cubic MgBe3Te4 [#215] by B3LYP (remark: doubtful: it includes the strain energy of another functional's geometry) -> ΔE_mix vs. F-43m BeTe and F-43m MgTe 67.61 meV atom⁻¹